- reactant-side complex along the gas-phase abstraction path from RhCl(PF3)2 + SiH3 to Rh(PF3)2 + SiH3Cl, 2S+1 = 2: ωB97X-D3(BJ) ΔS(298 K, 1 bar) relative to separated reactants -144.4 J/(mol K), length of the additional Rh-Si bond between the two reactants 2.31 Å, Rh–Si Mayer BO (additional inter-reactant bond) 0.97, sum of Hirshfeld charges on the atoms of the first reactant 0.02 e, total spin population on the atoms of the first reactant 0.96
- reactant complex of the gas-phase ligand exchange Mo(N(CH3)2)4 + Al(CH3)2Cl → Mo(N(CH3)2)3Cl + Al(N(CH3)2)(CH3)2, multiplicity = 1: ωB97X-D3(BJ) (ωB97X-V for some structures) ΔS(298 K, 1 bar) relative to separated reactants -217.5 J/(mol K)